When Rh3BSn (P4/mbm) is calculated with PBEsol, the density of states within about 0.2 eV of the Fermi level is 0.318 states/eV per atom, the shear modulus (Hill average) is 76.02 GPa, the Young's modulus (Hill average) is 205.0 GPa, the elastic constant C11 is 323.7 GPa, the elastic constant C12 is 177.0 GPa and the elastic constant C13 is 166.3 GPa.

We ran PBEsol on the (10-10) surface of intermetallic Sc2Pt3Sn (P-3m1) (8.0 Å film) and found that its surface energy is 1.3 J/m2.

When the (010) surface of zinc tungsten oxide ZnWO4 (P2_1/c) (9.3 Å film) is calculated with HISS, the electron affinity is 4.0 eV.

When intermetallic ZrTi2Ru3 (P4/mmm) is calculated with r²SCAN, the formation energy is -0.8 eV/atom.

When the (110) surface of intermetallic Rh8Cu (I4/mmm) (11.3 Å film) is calculated with mBEEF, the computed band gap is 0.0 eV.

When the (110) surface of intermetallic TiMn2Al (Fm-3m) (4.2 Å film) is calculated with TM (remark: doubtful: it includes the strain energy of another functional's geometry), the surface energy is 2.6 J/m2.

When the (001) surface of intermetallic Fe2Pt (I4_1/amd) (16.9 Å film) is calculated with r²SCAN (remark: doubtful), the spin polarisation near the Fermi level is -71.65 %.

We ran PBEsol on NiCo3 (Pm-3m) and found that its volume is 10 Å³/atom.

When V_As^{×} in NpAsSe (P4/nmm) (24-atom cell, from the pure elements) is calculated with SOGGA (remark: doubtful: it includes the strain energy of another functional's geometry), the formation energy is 1.8 eV.

We ran r²SCAN on a neutral N vacancy (site 2 of 2) in Al4N2PAs (P3m1) (32-atom cell, from the pure elements) and found that its formation energy is 3.9 eV.

When Si_Cu^{×} in scandium rhodium copper silicide ScRhCuSi2 (I-4m2) (25-atom cell) is calculated with HSE03, the density of states within about 0.4 eV of the Fermi level is 0.408 states/eV per atom.

We ran SG4 on W_Nb (site 2 of 2) in Ti2Si3Nb2C7 (Cm) (1 in 6) (remark: doubtful: it includes the strain energy of another functional's geometry) and found that its substitution energy is 0.8 eV.

We ran rev-vdW-DF2 on the (11-20) surface of Ba2NiGe (R3m) (8.5 Å film) and found that its density of states within about 0.2 eV of the Fermi level is 1.060 states/eV per atom.

When V_Sn^{×} (site 3 of 3) in Sn3TiS6Se2 (P3m1) (36-atom cell, from the pure elements) is calculated with HSE06+D3(BJ) (remark: doubtful: it includes the strain energy of another functional's geometry), the formation energy is 5.2 eV.

We ran HSE06 on Sn3SiSe5O3 (C2) and found that its computed band gap is 0.2 eV.

When Bi substituting for Se (next to 1 Ga and 2 In) in In3GaSe2S2 (Cm) (1 in 6) is calculated with r2SCAN+D4, the net spin moment of the cell is 1 μB and the largest spin moment on one atom is 0.274 μB.

We ran PBEsol on the (110) surface of intermetallic Fe7Co (Fmmm) (9.9 Å film) (remark: doubtful) and found that its surface energy is 3.0 J/m2.

We ran r²SCAN on the scandium indium gallium nitride Sc2In3GaN6 (Pm) and found that its lattice constant a is 5.580 Å, its lattice constant b is 3.205 Å and its lattice constant c is 7.857 Å.

We ran LDA+U on the (010) surface of manganese zinc fluoride MnZnF4 (P2_1/c) (4.8 Å film) (remark: not the ground state) and found that its largest spin moment on one atom is 4.549 μB.

When the (100) surface of lanthanum germanide LaGe (Cmcm) (4.5 Å film) is calculated with r²SCAN, the work function is 3.0 eV.

We ran PBEsol+DMFT on Pd_W (12-fold site) in W (Pm-3n) (1 in 32) and found that its largest lasting moment of a d shell in the paramagnet is 0.024 μB and its largest instantaneous moment of a d shell is 0.888 μB.

We ran PET-OMat-S (machine-learned potential) on V_Li^{×} in lithium zinc gallium oxide LiZn2GaO4 (I-42m) (32-atom cell, from the pure elements) and found that its formation energy is 4.7 eV.

When Si_Al (next to 1 Ni and 7 Ru) in intermetallic Ru6NiAl7 (R-3) (1 in 14) is calculated with optB88-vdW, the density of states within about 0.4 eV of the Fermi level is 0.618 states/eV per atom.

We ran r²SCAN on the (100) surface of cerium palladium silicide CePd2Si2 (I4/mmm) (8.3 Å film) and found that its density of states within about 0.2 eV of the Fermi level is 0.733 states/eV per atom, its spin polarisation near the Fermi level is 19.06 % and its largest spin moment on one atom is 1.026 μB.

We ran HSE06 on Mg_Ca in intermetallic CaNbPd6 (P4/mmm) (1 in 4) and found that its density of states within about 0.4 eV of the Fermi level is 0.220 states/eV per atom.

We ran mBEEF on the (010) surface of intermetallic CaAg3Ga3 (P2_1/m) (10.9 Å film) (remark: doubtful: it includes the strain energy of another functional's geometry) and found that its surface energy is 0.7 J/m2.

We ran LDA on C_i^{×} in intermetallic RuCoAl2 (Pmm2) (24-atom cell, from the pure elements) (remark: doubtful: it includes the strain energy of another functional's geometry) and found that its formation energy is 1.6 eV.

We ran r²SCAN on the (100) surface of LaRhNP (P4/nmm) (7.8 Å film) and found that its surface energy is 1.5 J/m2.

We ran PBEsol on the (11-20) surface of cadmium zinc selenide CdZnSe2 (R3m) (6.2 Å film) and found that its electron affinity is 4.0 eV.

When Br_O (site 3 of 4) in barium zirconium oxide Ba4Zr3O10 (I4/mmm) (1 in 20) is calculated with HSE06 (remark: doubtful: it includes the strain energy of another functional's geometry), the substitution energy is 4.5 eV.

When Mn substituting for Mo in Ta3Mo2 (I4/mmm) (1 in 10) is calculated with HSE06, the density of states within about 0.4 eV of the Fermi level is 0.708 states/eV per atom.

We ran r²SCAN on Sb_Te (site 3 of 4) in Cd6SSeTe4 (P3m1) (1 in 12) (remark: doubtful: the moment doesn't fit the electron count, so bands are partly filled on this k-mesh) and found that its net spin moment of the cell is 0.556 μB and its largest spin moment on one atom is 0.130 μB.